Calculated properties

compound	case	functional	remark	E_c − ε(1−/0) [eV]	E_c − ε(2−/1−) [eV]	ε(2−/0) − E_v [eV]	ε(1−/0) − E_v [eV]	ε(2−/1−) − E_v [eV]
interstitial O in amorphous InGaZnO4 (cooling rate of 270 × 10¹² K/s)	mean over sites	HSE06 (relaxed in HSE06)	a learned potential made the glass; not checked against measurements, and a related check on crystals missed	0.80	1.35	1.46	1.73	1.19